Ag$_{2}$O (silver oxide) (space group R$\bar{3}$m), under biaxial strain of +3.6% in the (0001) plane; DFT (r2SCAN); calculated bandgap 0.00 eV [experimental value: unstrained Ag2O (Pn-3m): band gap = 1.2 eV (approximate value)]
As4 S4 Si3 Sn1 (space group P1); TASK; calculated bandgap 1.48 eV
Ga1 Hf3 Mn1 Sb2 Zr2 (space group Amm2), spin polarization neglected; HSE03; calculated bandgap 0.00 eV
Ta-W-Ir-Ni compound TaWIrNi$_{5}$ (space group Amm2); DFT (r2SCAN); calculated bandgap 0.00 eV